Sc5PtGa4 (P4/mmm) by DFT (r2SCAN) -> interband imaginary permittivity ε″ at 3 eV 14, interband imaginary permittivity ε″ at 5 eV 10
trigonal Sc3CNS (P-3m1, #164) by DFT (r2SCAN) -> Sc 3d PDOS at EF (states/eV/Sc atom) 0.27, C 2p PDOS at EF (states/eV/C atom) 0.69, N 2p PDOS at EF (states/eV/N atom) 0.022, S 3p PDOS at EF (states/eV/S atom) 0.050